First-principles data

At the HISS level, H_i near the Si3N4/Al0.25Ga0.75N interface, both polar faces of Al0.25Ga0.75N (0.1 Å into the amorphous Si3N4 from interface 2, the N face, (000-1), of Al0.25Ga0.75N against Si3N4, bonded to 1 N at charge +1, bonded to 1 Si at charge -1, Fermi level at the VBM of Al0.25Ga0.75N, against H2 molecules) (remark: one site in one model; the H stays a proton, with its electrons on the stack's own atoms; not checked against measurements) shows a defect formation energy in charge state 0 of 0.13 eV.
According to r2SCAN+rVV10, one Cs atom on free-standing monolayer 1H-WS2 with a vacancy of one W and three of its S neighbours (cut from the upper face) (at the transition state for passing through) has a z (mid-plane of the sheet = 0) of -0.64 Å, an electrons lost by Cs according to Bader charge analysis of 0.65 e, a local magnetic moment on the Cs atom from Hirshfeld partitioning of 0.02 μ_B, a total magnetization of 1 μ_B, a nearest-neighbor Cs–S distance of 2.89 Å and a nearest-neighbor Cs–W distance of 3.12 Å.
At the HSE06 (relaxed in HSE06) level, H_i in a-In-W-O (In:W = 5:1) (remark: a learned potential made the glass; not checked against measurements; leaves out levels buried in the valence band) shows a standard deviation of the filled Kohn-Sham defect-level position over sites, q = -1, as OH beside two trapped electrons of 0.22 eV.
At the harmonic transition-state theory on RPBE//rev-vdW-DF2 level, the surface reaction SiH(CH3)3* → SiH(CH3)2* + CH3* on the (111) facet of Ir precovered with 3.1 acac nm⁻² (1.61 nm² cell, acac: acetylacetonate) (remark: the layer has a lower arrangement that the search missed; the layer rearranges into a lower form than its reference; the search may have missed a lower arrangement of the layer; the barrier may be too low, as DFT didn't follow the whole path; may be too fast, as any rise to the separated fragments isn't counted) shows a log10 of the reactive uptake coefficient at 300 °C, excluding site blocking by the layer of -38.0.
According to r2SCAN+rVV10 on r2SCAN geometries, a single Mo interstitial in densified amorphous SiO2 (lowest-energy site per supercell, averaged over supercells) (remark: not checked against measurements; the glass is a bond-switching model) has a transition level ε(+3/+2) measured from the VBM of 1.30 eV, a transition level ε(+2/+1) measured from the VBM of 2.70 eV and a transition level ε(+1/0) measured from the VBM of 3.61 eV.
According to DD-PBE0 on HSE06 geometries, the Ta–Ba complex (Ta_Hf–Ba_Hf) in baddeleyite-type HfO2 (charge -2, spin 1/2, about C1 symmetry, nucleus: Ta with 7 O at 1.94 to 2.35 Å, part of the defect and with the most spin) has a Voronoi atomic spin population ρ of 0.659 electrons.
At the r2SCAN level, an O atom (bonded to 1 In, 2 Ga and 1 Zn; 3.40 Å from the defect) at interstitial H (charge +1; as a hydroxyl; nearest metals Zn at 2.4 Å, In at 2.6 Å, Zn at 2.8 Å, Ga at 3.2 Å and Ga at 3.4 Å) in amorphous In-Ga-Zn oxide (In:Ga:Zn = 3:2:1) (remark: not checked against measurements; a learned potential made the glass; without the cell's charged background, about 0.2 eV higher per unit of positive charge; with the core hole its sign may differ) shows an initial-state O 1s core-level shift (CLS) from the mean O binding energy in the defect-free film of 0.04 eV and an initial-state contribution to the O 1s binding energy shift, referenced to the same atom with no defect present of 0.13 eV.
At the DD-PBE0 on HSE06 geometries level, the H–Be complex (H_i–Be_Al) in AlN (-1 charge state, S = 1/2, symmetry close to Cs) (remark: this charge is never the stable one) shows a total aluminum spin population of 0.09 electrons, a total beryllium spin population of 0.00 electrons, a total hydrogen spin population of 0.53 electrons and a total nitrogen spin population of 0.39 electrons.
At the RPBE level, interfacial diffusion of Mg at the Ru(0001)/TiN(111) coincidence interface with Ti-terminated TiN (16:13 supercell match, relative rotation 13.9°, with the strain (0.3% and 0.3%) applied to TiN) (remark: the same calculation in r2SCAN missed its lab check; an idealized interface) shows a segregation energy relative to the most stable site in bulk Ru (negative = favourable) of -0.30 eV.
At the r2SCAN+rVV10 level, polar orthorhombic (Pca21) Hf0.5Zr0.5O2 with uncompensated vacancies on 1.56% of the O sites ((001) film at +2% biaxial strain, one quasi-random Hf16Zr16O63 cell, uniform polarization reversal with oxygen crossing the cation planes, through Pbcm) (remark: this method missed its lab check; real films switch at far lower fields) shows an ideal coercive field from the steepest point of the switching energy profile, forward of 14.0 MV/cm and an intrinsic E_c from the steepest slope of the path (backward) of 14.0 MV/cm.
At the HSE06 on r2SCAN geometries level, an In atom (bonded to 6 O at 2.03 to 2.52 Å) in amorphous indium gallium zinc oxide with an atomic ratio of In:Ga:Zn = 5:1:6 (defect-free, melt-quenched sample 7) (remark: such values missed their lab check, which had only other elements; a learned potential made the glass) shows a ¹¹⁵In NQCC (C_Q) of 231 MHz.
According to rev-vdW-DF2, the TiSi(210) slab with one Mg atom substituted at the Ti site 0.4 Å below its Si/Ti-terminated surface (unit-cell axes b < c < a) has a height of Mg relative to the top atomic plane of the clean surface of -0.10 Å, a Mg displacement from the ideal lattice site of 0.33 Å, a shortest d(Mg–Si) of 2.61 Å, an atoms-in-molecules (AIM) charge of magnesium of 1.46 e and a maximum host-atom displacement of 0.10 Å.